co-substituted Mg_Ga–O_N pair at the 180° (10$\bar{1}$0) DW in wurtzite-phase GaN, IDB*, zigzag orientation, q = 0, defect components at r$_1$ = (0.333, 0.667, 0) and r$_2$ = (-0.333, 0.333, 0) (non-polar parent cell), wall cross-section 99 Å² per defect | LDA on r²SCAN+rVV10 geometries (remark: not checked against measurements) | domain-wall binding energy of the defect (positive = bound) 0.305 eV | magnitude of the energy change of the defect from one domain to the other 0.000 eV
gas-phase dissociative electron attachment e⁻ + RhCp(thf) → RhCp⁻ + THF, thf: tetrahydrofuran | r²SCAN-D4//ωB97X-D3(BJ) (remark: not checked against measurements) | thermodynamic threshold energy at 0 K 0.12 eV